First-principles data

Q: What does HISS give for an O vacancy with added 2 H near the interface of HfO2/SiO2 on Si(001) (0.1 Å into the amorphous SiO2 from interface 1, the upper (001) face of Si against SiO2) (remark: one site in one model; shallow levels aren't counted)?
A: The stable charge state throughout the Si band gap is 0.00 e.

Q: What does HISS give for O interstitial near the Si(111) interface with SiO₂ (0.4 Å into the Si from interface 2, bonded to 2 Si at charge 0) (remark: one site in one model; shallow levels aren't counted)?
A: The stable charge state throughout the Si band gap is 0.00 e.